Ti6N5 (C2/m); r2SCAN with the coupling to phonons; electronic heat capacity coefficient calculated with r2SCAN, after any correction for spin-orbit interaction 18.76 mJ/(mol K²)